First-principles data

compound & symmetry & method & elastic Debye temperature [K] & expt. \\
\hline
Zn4SSe2Te & P3m1 & DFT (PBEsol) & 268.6 & - \\
Ta$_5$NbC$_6$ & P$\bar{6}$2m & DFT (PBEsol) & 379.9 & - \\
Li4SSe & P4/mmm & DFT (PBEsol) & 461.8 & - \\
Ca$_2$Ga$_2$O$_5$ & Fmmm & SevenNet-l3i5 (machine-learned potential) & 499.5 & - \\
fergusonite YNbO$_4$ & - & DFT (r2SCAN) & 494.1 & - \\
MnCd$_3$Se$_4$ & P$\bar{4}$2m & MACE-MPA-0 (machine-learned potential) & 174.4 & - \\
Ru$_3$PtAl$_4$ & Pmmm & DFT (PBEsol) & 486.9 & - \\
CaYAgIn & F$\bar{4}$3m & DFT (PBEsol) & 232.4 & - \\
Sn$_3$Ge$_3$S$_4$Te$_2$ & Cm & PET-OMAD-S (machine-learned potential) & 210.5 & - \\
PbSi9 & Imm2 & DFT (PBEsol) & 442.5 & - \\
CsRb$_2$Ir$_3$Se$_6$ & Cm & DFT (PBEsol) & 237.3 & - \\
Al$_3$AsSb$_2$ & Pmm2 & PET-OMat-S+D3(BJ) (machine-learned potential) & 305.2 & - \\
Nb3MoRu2 & Cmmm & DFT (PBEsol) & 400.6 & - \\
ordered ScTa$_{0.5}$Nb$_{0.5}$O$_4$ & P$\bar{1}$ & SevenNet-0+D3(BJ) (machine-learned potential) & 553.5 & - \\
Cu$_2$HgGeS$_2$Te$_2$ & Fmm2 & DFT (PBEsol) & 216.3 & - \\
CaBePH & P3m1 & DFT (PBEsol) & 685.0 & - \\
LaHgHfSb3 & P21/m & DFT (PBEsol) & 192.0 & - \\
TaRhNiCu & I$\bar{4}$m2 & DFT (PBEsol) & 376.6 & - \\
ZnAl$_2$SnP$_4$ & I$\bar{4}$2m & DFT (PBEsol) & 417.0 & - \\
HfTi3CN2 & Imm2 & DFT (PBEsol) & 601.1 & - \\
La$_3$Bi$_2$S & Immm & DFT (PBEsol) & 214.9 & - \\
AgAuPbO$_2$ & C2/c & DFT (PBEsol) & 154.5 & - \\
BaRaPdO$_3$ & C2/c & PET-MAD-S 1.6 (machine-learned potential) & 294.6 & - \\
Cu$_2$GeSe$_3$ & P31m & PET-MAD-S 1.6 (machine-learned potential) & 224.9 & Cu2GeSe3 (Imm2): Debye temperature 170 K \\